DFT results

DFT (LDA) gives ordered In0.5Ga0.5S (P-6m2, hexagonal) (+4.5% biaxial strain in the (0001) plane) an atomic volume of 24.1 Å3/atom.